## [In(NH₃)₂(OH)(H₂O)₃]²⁺ dissolved in water, geometry: distorted octahedral, multiplicity: 1
B3LYP-D4/C-PCM with no outer waters results
shortest bond length from In to ammonia: 2.239 Å
longest bond length from In to ammonia: 2.247 Å
r(In-OH): 2.069 Å
shortest indium–water bond length: 2.295 Å
d_max(In–OH2): 2.302 Å